DFT results

With MACE-MPA-0 (machine-learned potential), we obtain for a neutral Ti-on-Rh antisite (next to 4 Mg, 6 Rh and 4 Ti) in MgTi2Rh3 (space group P4/mmm) (24-atom cell, from the pure elements) a formation energy E_f of 2.1 eV.
Calculations on V_{Co}^{0} in tetragonal ZrRuCo2B (space group P4/mmm) (30 atoms per supercell, pure elements as reference) with r²SCAN yield a formation energy E_f of 0.7 eV.